First-principles data

| formula | case | functional | remark | result |
|---|---|---|---|---|
| interstitial O near the interface of SiO2 on the polar faces of 4H-SiC (model 3) | 4.6 Å into the 4H-SiC from interface 1, the Si face, (0001), of 4H-SiC against SiO2, bonded to 1 C + 1 Si at charge 0, bonded to 3 Si at charge -2 | DFT-HSE06 | one site in one model; this method missed its lab check | E(0/-2) − E_V in terms of the 4H-SiC valence band edge 2.80 eV; ε(0/-2) relative to the conduction band minimum of 4H-SiC, measured downward 0.34 eV; 0/-2 CTL referenced to the VBM of amorphous SiO2 5.26 eV; CTL (0/-2) depth below the a-SiO2 CBM 2.21 eV |
| substitutional Si on the C site near the Al2O3/4H-SiC(0001) interface | 3.2 Å into 4H-SiC from interface 2 (C face, (000-1), 4H-SiC/Al2O3), site bonded to 4 Si | DFT-r2SCAN | one site in one model; one charge is only metastable; the same calculation in HSE06 missed its lab check | E(+2/+1) − E_V in terms of the 4H-SiC valence band edge -0.22 eV |